{"formula": "Mg3CdTe4", "sg": "P-43m", "case": "C_Mg defect, atomically ordered alloy", "xc": "DD-RSH-CAM", "E_ZPL (electron capture, initial charge +1) [eV]": 2.01, "lattice relaxation energy for electron capture by the +1 charge state [eV]": 0.37, "mean phonon energy Eph for capture of an electron by the +1 charge state [meV]": 22, "lower-bound Huang-Rhys factor for capture of an electron by the defect with charge +1": 16.7, "classical energy barrier to non-radiative electron capture by the defect in charge state +1 [eV]": 1.84, "PL peak position for radiative electron capture by the +1 charge state [eV]": 1.64}
{"formula": "aqueous cleavage of the Hf-O bond of Hf(OSiH3)2(OH)-OSiH3 (a cluster model of a silicate of Hf) by water", "case": "hydrolysis in pure water, 3 additional explicit water molecules", "xc": "ωB97M-V/SMD//B3LYP-D4", "remark": "this method missed its lab check; the metal has fewer neighbors than in many solids, so may react far more easily than its film; the metal may hold too few waters; ωB97M-V's barriers on metals are below measured ones; forms with a further bridge, which can be much lower, were left out", "ΔG‡ at 25 °C (maximum rise in G from the reactants or any prior minimum) [kJ mol⁻¹]": 60.1, "lg(k/s⁻¹) per bond from Eyring theory in pure H2O at 25 °C": 2.3}
{"formula": "W (wolfram)", "sg": "Im-3m", "case": "La in solid solution", "xc": "RPBE on r²SCAN geometries", "remark": "the same calculation in r2SCAN missed its lab check on differences between solutes; may not be converged with the cell's size; this route is in doubt", "equilibrium Ea for diffusion via vacancies, from the ground-state site [eV]": 4.34}
{"formula": "amorphous In-Ga-Zn oxide (In:Ga:Zn = 1:1:2)", "case": "Zn atom (with a share of the trapped electrons; neighbours O at 2.03 and 2.06 Å; H at 1.72 Å; nearest metal Zn at 2.42 Å; 1.52 Å from the defect) at an O vacancy with one H 2.4 Å away (charge -1; as H on metal; the missing O was bonded to 1 In, 1 Ga and 2 Zn; the metals nearest to the vacant site are Zn at 1.5 Å, Zn at 1.6 Å, In at 2.0 Å, Ga at 3.0 Å and Ga at 3.6 Å)", "xc": "LAK ΔSCF on r²SCAN geometries", "remark": "not checked against measurements; a learned potential made the glass; it may ionize in a larger cell; metals trap two of the electrons, and in HSE06 such forms are almost never as stable as charge +1; includes a lasting rearrangement of the glass; without the cell's charged background, about 0.2 eV higher per unit of positive charge", "ΔBE(Zn 2p) relative to the Zn mean in the defect-free film [eV]": -0.03}
{"formula": "diffusion of the Al vacancy along the coincidence interface of Al-terminated θ-CuAl2(001) with N-terminated WC-type TaN(0001)", "case": "periodic interface cell with 3:15 surface cells, 15° between the lattices, TaN strain 0.1% × -3.7%", "xc": "r2SCAN meta-GGA", "remark": "this method missed its lab check; an idealized interface", "migration barrier along [010] [eV]": 1.49, "migration barrier along [-100] [eV]": 1.49, "lowest activation energy for migration along the boundary minus that in the bulk [eV]": 0.94, "migration barrier in the easiest direction minus the bulk's, plus the segregation energy [eV]": -0.10}
{"formula": "CdCl2 on SnSe2, parallel, AbC CaB stacking", "case": "stacking written from the bottom layer up, anion sites capitalized, lattice mismatch fully accommodated by strain", "xc": "HSE06-D3(BJ) on r²SCAN+rVV10 geometries", "remark": "not checked against measurements", "electrostatic potential jump from the vacuum below to the vacuum above [mV]": 39.7}
{"formula": "4H-SiC(11-20) with an overlayer of SiO2", "case": "C atom (bonded to 3 C at 1.51 to 1.53 Å; 0.5 Å from the defect's centre; 3.4 Å into the 4H-SiC from the interface) at a Si vacancy (charge +2; 3.8 Å into the 4H-SiC from the interface) in a stack", "xc": "HSE06 hybrid DFT", "remark": "one small model of the interface; atoms move off their sites", "q_IAO(C) in the ground state [e]": 0.17}
{"formula": "transition state of the gas-phase addition MoO2(acac)2 + HCHO → Mo(HCOO)(acac)2(OH)", "case": "triplet path, step 2 of 2; acac: acetylacetonate", "xc": "ωB97X-D3(BJ)", "d(H–C) for the bond broken by the reaction [Å]": 1.35, "Mayer bond index of the H-C bond that the reaction cleaves": 0.54, "separation of the hydrogen and oxygen atoms between which the reaction forms a bond [Å]": 1.41, "H–O Mayer BO (bond made in the reaction)": 0.28, "separation of the carbon and oxygen atoms between which the reaction forms a bond [Å]": 1.38, "C–O Mayer BO (bond made in the reaction)": 0.93}
{"formula": "2H-aluminium nitride", "case": "(Zr_Al + C_N) complex, lowest-energy configuration for each charge state", "xc": "r2SCAN meta-GGA", "remark": "not checked against measurements", "charge-state +1 relaxation volume, Fermi level pinned to the valence band edge [Å3]": 11.6, "V_rel (q = +1, EF = CBM) [Å3]": 18.3, "slope of defect formation energy vs. (001) biaxial tensile strain, charge state +1, Fermi level at VBM [meV/%]": -252, "formation energy change per unit tensile strain under [100] uniaxial stress, q = +1, EF at the valence band maximum [meV/%]": -90}
{"formula": "β-Si3N4(0001) with 6.0 NH2 and 6.0 NH per nm²", "case": "reaction N-SiH2(NEt2)* + NH2 → N-SiH(NH2)(NEt2)* + H (ligand's substitution by a radical; following N-H* + SiH2(NEt2)2 → N-SiH2(NEt2)* + HNEt2; the grafted Si is bonded to one NH of the surface), 1.50 nm² cell", "xc": "transition-state theory on r²SCAN+rVV10", "remark": "not checked against measurements; a barrierless path may exist; a higher saddle may lie on the way; a lower path may exist", "base-10 logarithm of the per-site rate (s⁻¹, per free site) of barrier crossing from the gas at 1 Torr and 100 °C": 1.4, "base-10 logarithm of the per-site rate (s⁻¹, per free site) of barrier crossing from the gas at 1 Torr and 200 °C": 1.7, "base-10 logarithm of the per-site rate (s⁻¹, per free site) of barrier crossing from the gas at 1 Torr and 300 °C": 1.8, "base-10 logarithm of the per-site rate (s⁻¹, per free site) of barrier crossing from the gas at 1 Torr and 400 °C": 2.0}
{"formula": "MoSi2", "sg": "I4/mmm", "case": "Sb migration by the interstitial mechanism", "xc": "r2SCAN meta-GGA", "q_Bader(Sb) at the transition state [e]": -0.74, "local magnetic moment on Sb in the transition state [μB]": 0, "transition-state relaxation volume [Å3]": 35.7, "shortest Sb-Si interatomic distance at the saddle point [Å]": 2.41, "shortest Sb-Mo interatomic distance at the saddle point [Å]": 2.64}
{"formula": "a shorted capacitor of polar (Pca21) Hf0.5Zr0.5O2 (111) between Ir(111) electrodes", "case": "6 cation planes thick, ordered alloy, fcc Ir strained to fit the film, abrupt single-domain model, polarization counted from cubic fluorite, polarized from bottom to top, with one O vacancy in the outermost layer at the top interface, one per 45 Å², neutral cell, planes counted from the interface that the polarization points away from", "xc": "r²SCAN+rVV10", "remark": "not checked against measurements", "out-of-plane polar cation–anion displacement δz in cation plane 1 [Å]": 0.13, "out-of-plane polar cation–anion displacement δz in cation plane 2 [Å]": 0.18, "out-of-plane polar cation–anion displacement δz in cation plane 3 [Å]": 0.18, "out-of-plane polar cation–anion displacement δz in cation plane 4 [Å]": 0.17, "out-of-plane polar cation–anion displacement δz in cation plane 5 [Å]": 0.18, "out-of-plane polar cation–anion displacement δz in cation plane 6 [Å]": 0.27}
{"formula": "(111) face of silicon with F at a coverage of 0.9 nm⁻² substituting for Cl in an original termination of one Cl per outermost atom", "case": "recoil ejection of SiF from the surface, 7.732 eV of recoil energy imparted along the outward normal to the entire SiF moiety, attached via 3 Si–Si bonds with its Si lying 2.07 Å beneath the topmost atom, 1.15 nm² simulation cell, 0 K, single run", "xc": "r²SCAN molecular dynamics", "sum of the sphere-projected local magnetic moments on the SiF at 113.59 fs [μB]": 0.18, "sum of the sphere-projected local magnetic moments on the SiF at 139.74 fs [μB]": 0.23}
{"formula": "monoclinic hafnium dioxide", "sg": "P21/c", "case": "(Li_i + Si_Hf) complex, charge +1, atom: O with 1 Si at 1.80 Å, 1 Li at 1.99 Å and 2 Hf at 2.30 to 2.34 Å, 1.8 Å from the defect", "xc": "r²SCAN ΔSCF", "remark": "such values missed their lab check", "O 1s core-level shift relative to the same site in the perfect crystal [eV]": 0.56, "O 1s XPS chemical shift vs. the mean of all oxygen sites in the defect-free crystal [eV]": 0.31, "O 1s BE shift due to initial-state effects, relative to the same lattice site in the pristine bulk [eV]": 0.45, "core-hole screening component of the oxygen 1s XPS chemical shift vs. the same crystallographic site in the defect-free crystal [eV]": 0.11}
{"formula": "an Al dangling bond (backed by three N) with added Cl near the interface of Si3N4 on the polar faces of Al0.25Ga0.75N", "case": "0.7 Å into the Al0.25Ga0.75N from interface 1, the metal face, (0001), of Al0.25Ga0.75N against Si3N4", "xc": "HSE06 hybrid DFT", "remark": "one site in one model; the site was built around H, so may be tight; a lower structure may be missing; not checked against measurements", "passivation energy ΔE_pass w.r.t. molecular Cl2 at EF − E_VBM = Eg/2 in Al0.25Ga0.75N (< 0 if exothermic) [eV]": -0.84, "passivation reaction energy (negative if exothermic) from HCl, releasing 1/2 H2, Fermi level at mid-gap of Al0.25Ga0.75N [eV]": 0.14}
{"formula": "non-crystalline In–Ga–Zn oxide with [In]:[Ga]:[Zn] = 3:2:1", "case": "O atom (neighbours Ga at 1.83 Å (which has 4 O), In at 2.06 Å (5 O), In at 2.25 Å (6 O); H at 2.07 Å; 2.07 Å from the defect) at an O vacancy holding one H (charge -1; as H on metal; the missing O was bonded to 2 In and 2 Ga; nearest metals Ga at 1.6 Å, Ga at 1.7 Å, In at 2.5 Å, In at 2.9 Å and In at 3.5 Å)", "xc": "r2SCAN meta-GGA", "remark": "such values missed their lab check; a learned potential made the glass; metals trap two of the electrons, and in HSE06 such forms are almost never as stable as charge +1; includes a lasting rearrangement of the glass", "¹⁷O quadrupolar coupling constant C_Q [MHz]": 6.78, "asymmetry ηQ of the quadrupole coupling tensor": 0.24}
{"formula": "otherwise clean InAs(110)", "case": "reaction H2(g) + Cl* → H* + HCl(g) (exchange with a surface group; the molecule's H atom bonds to the surface group's Cl atom, and the rest of the molecule stays on the surface) at a surface In atom, a neighbouring As bears H, 1.57 nm² cell", "xc": "transition-state theory on rev-vdW-DF2//r²SCAN+rVV10", "remark": "not checked against measurements; a lower path may exist", "base-10 logarithm of the per-site rate (s⁻¹, per free site) of barrier crossing from the gas at 1 Torr and 400 °C": -7.5, "base-10 logarithm of the per-site rate (s⁻¹, per free site) of barrier crossing from the gas at 1 Torr and 550 °C": -5.5, "base-10 logarithm of the per-site rate (s⁻¹, per free site) of barrier crossing from the gas at 1 Torr and 700 °C": -4.0}
{"formula": "α-quartz SiO2", "sg": "P3221", "case": "Zr on Si's site next to interstitial F, charge 0, spin 1/2, about C1 symmetry, nucleus: Si with 4 O at 1.61 Å, 3.32 Å from the atom with the most spin", "xc": "HSE06 hybrid DFT", "net spin within the atom's Voronoi cell [electrons]": -0.001}
{"formula": "α-aluminium oxide", "case": "(Zn_Al + C_Al) complex, charge +1, spin 1/2, about C1 symmetry, nucleus: Al with 6 O at 1.83 to 1.99 Å, 1.83 Å from the atom with the most spin", "xc": "HSE06 hybrid DFT", "remark": "the isotropic part lacks core polarization", "²⁷Al Fermi contact coupling A_iso [MHz]": -25.8, "axial part b of the aluminum-27 hyperfine interaction (A∥ = A_iso + 2b) [MHz]": 1.33}
{"formula": "wurtzite gallium mononitride", "case": "(Si_Ga + Ca_Ga) complex, charge +1, spin 1/2, about C1 symmetry, nucleus: Ga with 4 N at 1.92 to 1.98 Å, 1.98 Å from the atom with the most spin", "xc": "r²SCAN on HSE06 geometries", "remark": "the isotropic part lacks core polarization; in a test radical the isotropic part was over 25% off the all-electron value", "gallium-69 contact hyperfine constant [MHz]": -83.0, "anisotropic part (A∥ − a_iso)/2 of the ⁶⁹Ga hyperfine interaction [MHz]": -2.20}
{"formula": "Si–O bond cleavage in Si(OH)3-OSi(OH)F2 (a cluster model of SiO2) by HF2⁻ in aqueous solution", "case": "associative pathway, 3 additional explicit waters, etchant concentration 1 mol/L", "xc": "ωB97M-V/SMD//B3LYP-D4", "remark": "this method missed its lab check", "free energy of the pre-reaction complex with respect to the isolated reactants at 25 °C [kJ mol⁻¹]": -4.7, "Gibbs energy of the addition intermediate at 25 °C measured from the isolated reactants [kJ mol⁻¹]": 3.1}
{"formula": "Al(CH3)Cl2 adsorbed on Al-terminated NiAl(100)", "xc": "r²SCAN+rVV10//rev-vdW-DF2", "remark": "the same calculation in rev-vdW-DF2 missed its lab check on binding energies", "G_ads (harmonic), 10 Pa, 200 °C [eV]": -1.43, "G_ads (harmonic), 10 Pa, 300 °C [eV]": -1.16, "G_ads (harmonic), 10 Pa, 400 °C [eV]": -0.90}
{"formula": "the aqueous conversion of [NbO(C2H4NO2)(C2H5NO2)(OH)2] (distorted octahedral, singlet, ligand bound by 1 amine N and 2 carboxyl O, protonated at amine N) to [NbO(C2H4NO2)2(OH)] (octahedral, singlet, ligand bound by 2 amine N and 2 carboxyl O)", "case": "balanced by liquid water; ligand, in any protonation state: glycinate", "xc": "ωB97M-V/SMD//B3LYP-D4 with no outer waters", "remark": "not checked against measurements", "standard free energy change ΔG° at 25 °C [kJ mol⁻¹]": 6.2}
{"formula": "amorphous Ta2O5 with 4.7 OH per nm²", "case": "surface O atom (bonded to 2 Ta, and to Hf of the adsorbate; 1.9 Å below the adsorbate-free surface's top heavy atom; one of 2 alike) beside the adsorbed product of the step O-Hf(C5H5)(NMe2)2* + H2O → O-Hf(C5H5)(NMe2)(OH)* + HNMe2 (earlier: HfCp(NMe2)3 binds at O-H and loses NMe2 as HNMe2), coverage 0.79 per nm²", "xc": "HSE06 ΔSCF on r²SCAN+rVV10 geometries", "remark": "its lab check passed, but had no case like this; one small patch, and a learned potential made the glass; the surface is metastable, as it has a lower form; the product may have lower forms", "binding energy Eb of the oxygen 1s level with respect to the vacuum level of the surface without adsorbates (calibrated to one measured line) [eV]": 535.45, "ΔBE(O 1s) vs. the substrate peak [eV]": 0.13}